DFT results

| compound | case | functional | remark | result |
|---|---|---|---|---|
| Ru(0001) (clean surface) | (cyclopentadienyl)tris(dimethylamido)hafnium adsorbed on a full inhibitor layer of bis(dimethylamino)dimethylsilane (bound by SiMe2(NMe2)2 → SiC6H17N2* + ½ H2; 1.9 per nm²), 1.57 nm² cell | transition-state theory on optB88-vdW//r²SCAN+rVV10 | not checked against measurements; with estimated vibrations | Arrhenius activation energy for molecular desorption (250 °C) 0.84 eV; lg(k$_{des}$/s⁻¹), molecular desorption, T = 150 °C 9.0; lg(k$_{des}$/s⁻¹), molecular desorption, T = 250 °C 11.0; lg(k$_{des}$/s⁻¹), molecular desorption, T = 350 °C 12.3 |
| Pt(111) (clean surface) | tetrakis(dimethylamido)hafnium adsorbed on a full inhibitor layer of ethanol (bound by EtOH → C2H5O* + ½ H2; 4.2 per nm²), less one molecule per cell,, 1.67 nm² cell | transition-state theory on rev-vdW-DF2//r²SCAN+rVV10 | not checked against measurements; with estimated vibrations | Arrhenius activation energy for molecular desorption (250 °C) 1.16 eV; lg(k$_{des}$/s⁻¹), molecular desorption, T = 150 °C 9.1; lg(k$_{des}$/s⁻¹), molecular desorption, T = 250 °C 11.8 |
| non-crystalline Si$_3$N$_4$ with 4.3 surface NH$_2$ and 4.3 surface NH per square nanometer | bis(ethylcyclopentadienyl)ruthenium adsorbed on a full inhibitor layer of butanal (bound by butanal → C4H8O*; 0.9 per nm²), 1.16 nm² cell | transition-state theory on optB88-vdW//r²SCAN+rVV10 | not checked against measurements; one patch of a glass that a learned potential made; the slab has a lower form; with estimated vibrations | Arrhenius activation energy for molecular desorption (250 °C) 1.18 eV; lg(k$_{des}$/s⁻¹), molecular desorption, T = 150 °C 4.2; lg(k$_{des}$/s⁻¹), molecular desorption, T = 250 °C 6.9; lg(k$_{des}$/s⁻¹), molecular desorption, T = 350 °C 8.7 |
| hydroxylated m-ZrO$_2$($\bar{1}$11) slab carrying 4.5 bridging OH per nm² | acetic acid adsorbed, 1.33 nm² cell | transition-state theory on HSE06-D3(BJ)//r²SCAN+rVV10 | not checked against measurements; includes a rearrangement of the surface | Arrhenius activation energy for molecular desorption (250 °C) 1.53 eV; lg(k$_{des}$/s⁻¹), molecular desorption, T = 150 °C -1.2; lg(k$_{des}$/s⁻¹), molecular desorption, T = 250 °C 2.3; lg(k$_{des}$/s⁻¹), molecular desorption, T = 350 °C 4.7; lg(k$_{des}$/s⁻¹), molecular desorption, T = 450 °C 6.3 |